elementary step CH₃CHCH₂* + * → CH₃CHCH* + H* on Ni₂Al₃(101̄1) with Al termination by rev-vdW-DF2 -> C-H bond length in the transition state (breaking bond) 1.83 Å, magnitude of the TS imaginary frequency with the slab atoms held fixed 735 cm⁻¹, net atomic Bader charges summed over the adsorbate in the transition state -1.53 e, ΔE_ZPE‡ for the forward reaction -0.18 eV
cyclo[CH₂CH₂CH₂CH₂CH₂CH₂CHCH]* + * → cyclo[CH₂CH₂CH₂CHCH₂CH₂CHCH]* + H* over Rh(100) by rev-vdW-DF2 -> C-H bond length in the transition state (breaking bond) 1.61 Å, magnitude of the TS imaginary frequency with the slab atoms held fixed 480 cm⁻¹, net atomic Bader charges summed over the adsorbate in the transition state -0.14 e, ΔE_ZPE‡ for the forward reaction -0.23 eV
cyclo[C(CH₃)CH(O)CHCCH]* + O* → cyclo[C(CH₃)CCCHCH(O)]* + OH* on Ir(100) by rev-vdW-DF2 -> C-H bond length in the transition state (breaking bond) 1.40 Å, dTS(H-O), forming bond 1.40 Å, magnitude of the TS imaginary frequency with the slab atoms held fixed 1617 cm⁻¹, net atomic Bader charges summed over the adsorbate in the transition state -1.46 e, ΔE_ZPE‡ for the forward reaction -0.13 eV
CH₃C* → CH₂C* + H* on Al/Ru-terminated RuAl(110) by rev-vdW-DF2 -> C-H bond length in the transition state (breaking bond) 1.64 Å, magnitude of the TS imaginary frequency with the slab atoms held fixed 829 cm⁻¹, net atomic Bader charges summed over the adsorbate in the transition state -0.67 e, ΔE_ZPE‡ for the forward reaction -0.14 eV
reaction Ru(Me-amd)2(CO)2* → Ru(CH3NC(CH3)NCH2)(Me-amd)(CO)2* + H* on Ru(10-15) precovered with 5.9 Si per nm², 1.69 nm² cell, Me-amd: N,N'-dimethylacetamidinate by rev-vdW-DF2 -> C-H bond length in the transition state (breaking bond) 1.52 Å, magnitude of the TS imaginary frequency with the slab atoms held fixed 841 cm⁻¹, net atomic Bader charges summed over the adsorbate in the transition state -0.87 e, ΔE_ZPE‡ for the forward reaction -0.20 eV
CH₃CCH* → CH₂CCH* + H* on Hf/N-terminated HfN(100) by rev-vdW-DF2 -> C-H bond length in the transition state (breaking bond) 1.66 Å, magnitude of the TS imaginary frequency with the slab atoms held fixed 1021 cm⁻¹, net atomic Bader charges summed over the adsorbate in the transition state -1.54 e, ΔE_ZPE‡ for the forward reaction -0.18 eV